Relaxed structures from a DFT study of these cases, among others:
- the reaction OH(surface) + HBr(g) → Br(surface) + H2O(g) on hydroxylated rutile SnO2(110), with 4.7 terminal OH and 4.7 bridging OH per nm², after replacing 0.8 OH per nm² by Br
- the reaction OH(surface) + 1/2 Br2(g) → Br(surface) + 1/2 O2(g) + 1/2 H2(g) on hydroxylated rutile SnO2(110), with 4.7 terminal OH and 4.7 bridging OH per nm², after replacing 0.8 OH per nm² by Br
- the reaction OH(surface) + HBr(g) → Br(surface) + H2O(g) on hydroxylated rutile SnO2(110), with 4.7 terminal OH and 4.7 bridging OH per nm², after replacing 2.3 OH per nm² by Br
- the reaction OH(surface) + 1/2 Br2(g) → Br(surface) + 1/2 O2(g) + 1/2 H2(g) on hydroxylated rutile SnO2(110), with 4.7 terminal OH and 4.7 bridging OH per nm², after replacing 2.3 OH per nm² by Br
- the reaction OH(surface) + HBr(g) → Br(surface) + H2O(g) on hydroxylated rutile SnO2(110), with 4.7 terminal OH and 4.7 bridging OH per nm², after replacing 4.7 OH per nm² by Br
- the reaction OH(surface) + 1/2 Br2(g) → Br(surface) + 1/2 O2(g) + 1/2 H2(g) on hydroxylated rutile SnO2(110), with 4.7 terminal OH and 4.7 bridging OH per nm², after replacing 4.7 OH per nm² by Br
- the removal of one surface atom as SnBr4(g) on hydroxylated rutile SnO2(110), with 4.7 terminal OH and 4.7 bridging OH per nm², after replacing 4.7 OH per nm² by Br
- the reaction OH(surface) + HBr(g) → Br(surface) + H2O(g) on hydroxylated rutile SnO2(110), with 4.7 terminal OH and 4.7 bridging OH per nm², after replacing 7.0 OH per nm² by Br

They can include metastable forms and reference structures, such as a clean host or a free molecule. Learned potentials proposed many of the starting structures, and made any amorphous part.

The surface at one coverage (Br12H12O96Sn48, net moment 0.5 μB), relaxed in r2SCAN+rVV10 with the first 90 atoms held:
168
Lattice="11.7086 0 0 4.0184 10.9974 0 0 0 34" pbc="T T F"
H 0.828 0.143 2.004
H 3.453 1.976 2.006
H 6.062 3.806 2
H 8.692 5.643 2.003
H 11.317 7.475 2.007
H 13.927 9.304 2.001
O 2.922 1.295 2.444
O 5.537 3.125 2.444
O 8.164 4.962 2.444
O 10.786 6.794 2.445
O 13.402 8.622 2.445
O 4.319 10.459 2.444
H 6.565 1.755 2.693
H 9.187 3.588 2.692
H 11.807 5.422 2.694
H 2.718 7.256 2.695
H 5.341 9.089 2.694
H 7.963 10.921 2.693
O 7.095 1.01 3.107
O 9.716 2.843 3.107
O 12.337 4.676 3.109
O 3.249 6.51 3.108
O 5.871 8.343 3.108
O 8.492 10.176 3.108
O 9.669 0.12 4.24
O 12.29 1.953 4.241
O 3.202 3.786 4.242
O 5.824 5.619 4.24
O 8.445 7.452 4.241
O 11.066 9.284 4.242
Sn 2.659 1.777 4.392
Sn 5.279 3.61 4.392
Sn 7.901 5.443 4.391
Sn 10.522 7.275 4.392
Sn 13.143 9.109 4.392
Sn 4.056 10.942 4.392
Sn 8.5 1.793 4.464
Sn 11.122 3.626 4.466
Sn 2.034 5.459 4.466
Sn 4.655 7.292 4.465
Sn 7.277 9.125 4.465
Sn 9.898 10.958 4.466
O 4.719 1.633 4.638
O 7.339 3.466 4.635
O 9.961 5.299 4.638
O 12.582 7.132 4.639
O 3.494 8.965 4.635
O 6.116 10.798 4.637
O 7.262 0.776 5.745
O 9.883 2.609 5.745
O 12.504 4.442 5.746
O 3.417 6.274 5.745
O 6.038 8.107 5.745
O 8.659 9.94 5.746
O 11.658 0.071 6.449
O 2.571 1.904 6.449
O 5.192 3.738 6.449
O 7.813 5.571 6.449
O 10.434 7.403 6.45
O 13.055 9.236 6.45
Sn 1.314 0.911 7.747
O 5.114 1.058 7.712
Sn 3.936 2.744 7.747
O 7.735 2.891 7.712
Sn 6.556 4.577 7.747
O 10.356 4.724 7.713
Sn 9.178 6.41 7.747
O 12.977 6.557 7.713
Sn 11.799 8.243 7.747
O 3.89 8.39 7.713
Sn 14.42 10.076 7.748
O 6.511 10.223 7.714
Sn 7.173 0.905 7.802
Sn 9.794 2.737 7.802
Sn 12.415 4.57 7.802
Sn 3.328 6.403 7.802
Sn 5.949 8.236 7.802
Sn 8.57 10.069 7.803
O 9.226 0.759 7.857
O 11.847 2.592 7.857
O 2.76 4.425 7.857
O 5.381 6.258 7.858
O 8.002 8.091 7.858
O 10.623 9.924 7.857
O 2.657 1.782 9.054
O 5.278 3.615 9.054
O 7.899 5.448 9.054
O 10.52 7.281 9.055
O 13.141 9.114 9.055
O 4.054 10.947 9.054
O 7.144 0.946 9.86
O 9.765 2.779 9.86
O 12.386 4.612 9.86
O 3.299 6.444 9.86
O 5.92 8.277 9.86
O 8.541 10.11 9.86
Sn 0 -0.001 11.089
O 9.653 0.148 11.126
Sn 2.621 1.832 11.088
O 12.274 1.981 11.126
Sn 5.243 3.665 11.088
O 3.187 3.814 11.126
Sn 7.864 5.498 11.088
O 5.808 5.647 11.126
Sn 10.485 7.331 11.089
O 8.429 7.48 11.126
Sn 13.106 9.164 11.089
O 11.05 9.313 11.126
Sn 5.851 0.004 11.174
O 4.672 1.691 11.173
Sn 8.472 1.837 11.174
O 7.293 3.524 11.173
Sn 11.094 3.67 11.174
O 9.914 5.357 11.173
Sn 13.715 5.502 11.174
O 12.535 7.189 11.173
Sn 4.627 7.335 11.174
O 3.448 9.022 11.173
Sn 7.248 9.168 11.174
O 6.069 10.855 11.173
O 7.169 0.91 12.472
O 9.79 2.743 12.472
O 12.412 4.575 12.472
O 3.324 6.408 12.472
O 5.945 8.241 12.472
O 8.566 10.074 12.472
O 11.699 0.013 13.183
O 2.612 1.846 13.182
O 5.233 3.678 13.182
O 7.854 5.511 13.182
O 10.476 7.344 13.183
O 13.097 9.177 13.183
O 9.229 0.755 14.41
Sn 1.307 0.922 14.409
O 5.093 1.088 14.401
O 11.85 2.588 14.41
Sn 3.928 2.755 14.409
O 7.714 2.921 14.402
O 2.763 4.421 14.41
Sn 6.549 4.587 14.409
O 10.335 4.754 14.402
O 5.384 6.254 14.41
Sn 9.17 6.42 14.409
O 12.957 6.587 14.402
O 8.005 8.086 14.41
Sn 11.791 8.253 14.409
O 3.869 8.42 14.402
O 10.626 9.919 14.41
Sn 14.412 10.086 14.409
O 6.49 10.252 14.402
Sn 7.162 0.921 14.547
Sn 9.783 2.753 14.547
Sn 12.404 4.586 14.547
Sn 3.317 6.419 14.547
Sn 5.938 8.252 14.547
Sn 8.559 10.085 14.547
Br 11.705 0.004 16.464
Br 2.618 1.837 16.464
Br 5.239 3.67 16.464
Br 7.86 5.503 16.464
Br 10.481 7.336 16.464
Br 13.102 9.169 16.464
Br 7.161 0.923 17.072
Br 9.782 2.755 17.072
Br 12.403 4.589 17.072
Br 3.316 6.421 17.072
Br 5.937 8.254 17.072
Br 8.558 10.087 17.072
